DFT results

Task: estimate the HSEsol result for WPd12 in Im-3.
Answer: density of states within about 0.4 eV of the Fermi energy 0.727 states/eV per atom